Calculated properties

transition-state theory on HSE06-D3(BJ)//r2SCAN+rVV10 with a CCSD(T) cluster correction gives the etch step (*O)SiF3 + CHF3(g) → *OCHF2 + SiF4(g) (CHF3 breaking the last Si-O back bond; once the site has reacted with 2 HF) on amorphous SiO<sub>2</sub> with a surface OH density of 4.1 nm⁻² (at the Si that starts bonded to F at 1.56, F at 1.57, F at 1.57 and O at 1.60 Å, whose 1.60 Å bond breaks, 1.45 nm² cell) (remark: r2SCAN+rVV10 missed its lab check on barriers; one patch of a glass that a learned potential made; one site of one small amorphous model; the saddle may be that of another motion; the surface is metastable, as it has a lower form) a log10 of the rate of crossing the barrier in s⁻¹ (from the gas at 1 Torr, per free site, 25 °C) of -33.1, a log10 of the rate of crossing the barrier in s⁻¹ (from the gas at 1 Torr, per free site, 250 °C) of -18.1, a log10 of the rate of crossing the barrier in s⁻¹ (from the gas at 1 Torr, per free site, 600 °C) of -10.0, a log10 of the rate constant of crossing the barrier in s⁻¹ (from the adsorbed state, 25 °C) of -25.5 and a log10 of the rate constant of crossing the barrier in s⁻¹ (from the adsorbed state, 250 °C) of -9.3.
transition-state theory on HSE06-D3(BJ)//r2SCAN+rVV10 gives the reaction H2S(g) → SH* + H* (dissociative adsorption) at the two atoms of one dimer (bare Ge and bare Ge) on clean Ge(001) 2×1 (2.56 nm² cell) (remark: r2SCAN+rVV10 missed its lab check on barriers) a log10 of the rate of crossing the barrier in s⁻¹ (from the gas at 1 Torr, per free site, 500 °C) of 4.7, a log10 of the rate constant of crossing the barrier in s⁻¹ (from the adsorbed state, 300 °C) of 9.2, a log10 of the rate constant of crossing the barrier in s⁻¹ (from the adsorbed state, 400 °C) of 9.6 and a log10 of the rate constant of crossing the barrier in s⁻¹ (from the adsorbed state, 500 °C) of 10.0.